DFT results

Ba2NiWO6 [Fm-3m], (111) surface | r2SCAN+U (remark: with the H2O split) | cation-site H₂O adsorption energy -1.62 eV
Al2O3 [Pna21], (010) surface | r²SCAN (remark: with the H2O split) | cation-site H₂O adsorption energy -2.42 eV | ΔΔE_ads(H₂O − NH₃) at a metal/metalloid ion site -0.28 eV
MgMnO3 [R-3], (0001) surface | r2SCAN+U | cation-site H₂O adsorption energy -1.19 eV | cation-site NH₃ adsorption energy -1.34 eV | ΔΔE_ads(H₂O − NH₃) at a metal/metalloid ion site 0.15 eV
Sr2B2O5 [P21/c], (001) surface | r²SCAN | cation-site H₂O adsorption energy -0.57 eV | cation-site NH₃ adsorption energy -0.57 eV | ΔΔE_ads(H₂O − NH₃) at a metal/metalloid ion site 0.00 eV
Rb2Tl2PbO6 [C2/m], (131) surface | r²SCAN | cation-site H₂O adsorption energy -0.80 eV | cation-site CO adsorption energy -0.18 eV | ΔΔE_ads(CO − H₂O) at a metal/metalloid ion site 0.63 eV
(311) MnAl₂O₄ spinel surface [Fd3̄m], on: cation | r2SCAN+U (remark: with the H2O split) | cation-site H₂O adsorption energy -2.99 eV | ΔΔE_ads(H₂O − NH₃) at a metal/metalloid ion site -0.85 eV
Rb2CaWO2(PO4)2 [C2], (110) surface, on: cation | r²SCAN | cation-site H₂O adsorption energy -1.49 eV | cation-site NH₃ adsorption energy -1.12 eV | ΔΔE_ads(H₂O − NH₃) at a metal/metalloid ion site -0.36 eV
(100) MgAl₂O₄ spinel surface [Fd3̄m] | r2SCAN+U | cation-site H₂O adsorption energy -0.74 eV | cation-site NH₃ adsorption energy -0.87 eV | ΔΔE_ads(H₂O − NH₃) at a metal/metalloid ion site 0.13 eV
(121) perovskite HoVO₃ surface | r2SCAN+U (remark: with the H2O split) | cation-site H₂O adsorption energy -1.83 eV | ΔΔE_ads(H₂O − NH₃) at a metal/metalloid ion site -0.45 eV
(010) ZrV₃O₉ surface [Cc] | r2SCAN+U | cation-site H₂O adsorption energy -1.16 eV | cation-site CO adsorption energy -0.80 eV | ΔΔE_ads(CO − H₂O) at a metal/metalloid ion site 0.36 eV
K2MgMoO2(AsO4)2 [P1], (100) surface, on: cation | r²SCAN (remark: with the H2O split) | cation-site H₂O adsorption energy -3.21 eV
ferberite (FeWO₄) [P2/c], (010)-oriented surface | r²SCAN | cation-site H₂O adsorption energy -0.89 eV | cation-site CO adsorption energy -0.70 eV | ΔΔE_ads(CO − H₂O) at a metal/metalloid ion site 0.19 eV
(001) BaSr₃Ti₄O₁₂ surface [P4/mmm] | r²SCAN (remark: with the H2O split) | cation-site H₂O adsorption energy -1.17 eV | ΔΔE_ads(CO − H₂O) at a metal/metalloid ion site 0.69 eV
(001) Mn₂Te₃O₈ surface [C2/c] | r2SCAN+U (remark: with the H2O split) | cation-site H₂O adsorption energy -0.52 eV | ΔΔE_ads(H₂O − NH₃) at a metal/metalloid ion site 0.13 eV
(001) Zn₃In₂O₆ surface [P1] | r²SCAN | cation-site H₂O adsorption energy -0.56 eV | cation-site CO adsorption energy -0.17 eV | ΔΔE_ads(CO − H₂O) at a metal/metalloid ion site 0.39 eV
(203̄) Fe₈O₉ surface [P1̄] | r2SCAN+U | cation-site H₂O adsorption energy -0.93 eV | cation-site CO adsorption energy -0.38 eV
(100) Pb₃Fe₁₀SnO₂₀ surface [C2/m], on: cation | r2SCAN+U (remark: with the H2O split) | cation-site H₂O adsorption energy -1.48 eV | ΔΔE_ads(CO − H₂O) at a metal/metalloid ion site 1.15 eV
(011̄2) CaHgO₂ surface [R3̄m] | r²SCAN | cation-site H₂O adsorption energy -0.72 eV | cation-site NH₃ adsorption energy -0.59 eV | ΔΔE_ads(H₂O − NH₃) at a metal/metalloid ion site -0.13 eV
(210) BaSO₄ surface [Pnma] | r²SCAN | cation-site H₂O adsorption energy -0.66 eV | cation-site NH₃ adsorption energy -0.66 eV | ΔΔE_ads(H₂O − NH₃) at a metal/metalloid ion site -0.01 eV
(001) Ca₃Al₂O₆ surface [I4/mmm] | r²SCAN | cation-site H₂O adsorption energy -0.88 eV | cation-site NH₃ adsorption energy -0.66 eV | ΔΔE_ads(H₂O − NH₃) at a metal/metalloid ion site -0.22 eV
(001) K₂MgMoO₂(PO₄)₂ surface [P1] | r²SCAN | cation-site H₂O adsorption energy -1.46 eV | cation-site NH₃ adsorption energy -1.38 eV | ΔΔE_ads(H₂O − NH₃) at a metal/metalloid ion site -0.08 eV
(010) ZnTiNb₂O₈ surface [C2/c], on: cation | r²SCAN | cation-site H₂O adsorption energy -1.13 eV | cation-site NH₃ adsorption energy -1.30 eV | ΔΔE_ads(H₂O − NH₃) at a metal/metalloid ion site 0.17 eV
Ni2SiO4 [Fd-3m], (100) surface | r2SCAN+U (remark: with the H2O split) | cation-site H₂O adsorption energy -1.75 eV | ΔΔE_ads(H₂O − NH₃) at a metal/metalloid ion site -0.30 eV
(001) Ba₂V₃O₉ surface [P2₁] | r2SCAN+U | cation-site H₂O adsorption energy -0.87 eV | cation-site NH₃ adsorption energy -0.63 eV | ΔΔE_ads(H₂O − NH₃) at a metal/metalloid ion site -0.23 eV
(111) β-Fe₂O₃ surface | r2SCAN+U (remark: with the H2O split) | cation-site H₂O adsorption energy -1.19 eV | ΔΔE_ads(CO − H₂O) at a metal/metalloid ion site 0.86 eV
(110) NaMnFe₂(PO₄)₃ surface [C2/c] | r2SCAN+U | cation-site H₂O adsorption energy -1.06 eV | cation-site CO adsorption energy -0.45 eV | ΔΔE_ads(CO − H₂O) at a metal/metalloid ion site 0.60 eV
(111) MgMo₂O₄ surface [Fd3̄m] | r2SCAN+U (remark: with the H2O split) | cation-site H₂O adsorption energy -2.42 eV | ΔΔE_ads(H₂O − NH₃) at a metal/metalloid ion site -0.78 eV
inverse trirutile Cr2WO6 [P42/mnm], (110) surface | r2SCAN+U (remark: with the H2O split) | cation-site H₂O adsorption energy -2.50 eV
(010) Sr₂CrWO₆ surface [C2/m] | r2SCAN+U (remark: with the H2O split) | cation-site H₂O adsorption energy -2.19 eV | ΔΔE_ads(CO − H₂O) at a metal/metalloid ion site 0.97 eV
(100) Ba₅Co₅O₁₄ surface [C2] | r2SCAN+U (remark: with the H2O split) | cation-site H₂O adsorption energy -0.98 eV | ΔΔE_ads(H₂O − NH₃) at a metal/metalloid ion site -0.31 eV
(011̄2) rhombohedral SrUO₄ surface | r²SCAN (remark: with the H2O split) | cation-site H₂O adsorption energy -0.97 eV | ΔΔE_ads(H₂O − NH₃) at a metal/metalloid ion site -0.35 eV
(010) CaAgAsO₄ surface [Cmcm] | r²SCAN | cation-site H₂O adsorption energy -1.17 eV | cation-site NH₃ adsorption energy -1.09 eV | ΔΔE_ads(H₂O − NH₃) at a metal/metalloid ion site -0.09 eV